Computed values

1. Ga₄MgP₄S in R3m, No. 160: r²SCAN (remark: without LO-TO splitting) highest-frequency Γ mode without LO–TO splitting 413 1/cm
2. LaOY₂Zr in P4/mmm, No. 123: SevenNet-0 (machine-learned potential) (remark: doubtful: it relaxed to a cell whose proportions differ from the given one's by over 8%; without LO-TO splitting) highest-frequency Γ mode without LO–TO splitting 162 1/cm